RPBE + a Boltzmann size-effect model predicts that W (Im-3m, no. 229) (Fuchs–Sondheimer p = 0, no grain-boundary scattering, averaged over orientations) (remark: not checked against measurements) has an electrical resistivity at T = 295 K for a square cross-section interconnect line with 5 nm width of 22.7 uOhm cm, an electrical resistivity at T = 295 K for a square cross-section interconnect line with 10 nm width of 14.1 uOhm cm, an electrical resistivity at T = 295 K for a square cross-section interconnect line with 20 nm width of 9.75 uOhm cm and an electrical resistivity at T = 295 K for a square cross-section interconnect line with 50 nm width of 7.13 uOhm cm.